Computed values

DFT (r2SCAN) gives Na5PuO6 (space group C2/m, #12) a mean Bader charge (Na) of 0.87 e, a mean Bader charge (Pu) of 2.67 e and a mean Bader charge (O) of -1.17 e.

DFT (r2SCAN) predicts that HfRhIrCu (space group Pmmm, #47) has a field gradient Vzz (Cu) of -2.23 ×10²¹ V/m², a field gradient's asymmetry (Cu) of 0.08, a quadrupole coupling size (Cu) of 11.9 MHz and a highest NQR line (Cu) of 5.93 MHz.

r2SCAN+SOC predicts that TlAgICl (space group P3m1, #156) has a valence spin splitting of 0.00 meV, a conduction spin splitting of 0.00 meV and a conduction spin splitting coefficient α of 0.06 eV Å.

DFT (r2SCAN) predicts that Y3AsSe2 (space group Immm, #71) has an elastic constant (C44) of 32.5 GPa, an elastic constant (C55) of 83.1 GPa and an elastic constant (C66) of 32.8 GPa.